Simulation summary

Crystal; Symmetry; Case; Theory; Remark; d_min(B–C) at the defect [angstrom]
4H-SiC; #186; Mg-for-Si substitution complexed with a B-for-Si substitution, 4H, q = 0, C1 defect symmetry; HSE06 at r²SCAN's lattice; the ground state's spin is unsure; 1.672